DFT results

We ran HSE06 on r²SCAN geometries on an O atom (bonded to 3 In and 1 Ga; 2.74 Å from the defect) at an O vacancy (charge 0; the missing O was bonded to 3 In and 1 Ga; nearest metals In at 2.0 Å, In at 2.1 Å, In at 2.1 Å, Ga at 2.3 Å and Ga at 4.0 Å) in amorphous InGaO_x (In/Ga = 2/1) (remark: such values missed their lab check; a learned potential made the glass; it may ionize in a larger cell) and found that its ¹⁷O QCC (C_Q) is 2.88 MHz.
When an O atom (bonded to 3 In and 1 Ga; 3.02 Å from the defect) at an O vacancy holding one H (charge +1; as H on metal; the missing O was bonded to 3 In and 1 Zn; nearest metals In at 2.1 Å, In at 2.2 Å, Zn at 2.6 Å, In at 2.7 Å and Zn at 2.9 Å) in amorphous phase of In-Ga-Zn-O with 3:1:1 cation stoichiometry is calculated with HSE06 on r²SCAN geometries (remark: such values missed their lab check; a learned potential made the glass; the sign means little, as η is near 1), the ¹⁷O QCC (C_Q) is -1.19 MHz.